Computed values

AM05 gives ZrCoPt2(100) [I4/mmm] (slab thickness = 5.8 Å) a work function of 3.98 eV. GGA-PBEsol predicts that a slab cut parallel to the (110) plane of Sc4Ru3Si (~9 Å thick, indexed on the ordered crystal's axes) has a work function of 4.15 eV. MS-B86bl gives Fe2RhAu(100) [I4/mmm] (slab thickness = 7.6 Å) a work function of 4.60 eV. mBEEF gives the (11-20) surface of CaRhSb2 [R3m] (6.4 Å film) a work function of 3.95 eV. HSE predicts that Ti8In(001) [I4/mmm] (slab thickness = 5.9 Å) has a work function of 3.73 eV. GGA-PBEsol predicts that a slab cut parallel to the (101) plane of Mg4GaSn (t_film ≈ 11 Å, surface ∥ parent {111}_cubic, outermost Mg → Li) has a work function of 3.58 eV. PBEsol+SOC gives a (0001) film of Au3Sb2 (about 8 Å thick, with Cu for the outermost Au) a work function of 4.01 eV. HISS predicts that L12-ordered CrPt3(311) (slab thickness = 3.5 Å) has a work function of 4.97 eV. SOGGA gives the (11-20) surface of Zr4Sb2AsP [P-3m1] (3.8 Å film) a work function of 4.58 eV. r²SCAN predicts that Ba2PtCu(11-20) [R3m] (slab thickness = 6.7 Å) has a work function of 2.47 eV. SG4 gives Ta5W4Pd(110) [P4/mmm] (slab thickness = 9.1 Å) a work function of 4.67 eV. GGA-PBEsol gives Mn2Fe3(100) [C2/m] (slab thickness = 17.2 Å) a work function of 4.19 eV.